Computed values

When the YCu5–GaN(000-1) interface is calculated with r2SCAN with HSE06 band edges (remark: this method failed its lab check), the n-type Schottky barrier is 0.30 eV and the p-type Schottky barrier is 2.85 eV.